Computed values

| Compound | Method | Remark | Density [g/cm³] |
|---|---|---|---|
| a-Ni0.32Fe0.3Ta0.2P0.18 | r2SCAN meta-GGA | a learned potential made the glass | 10.2 |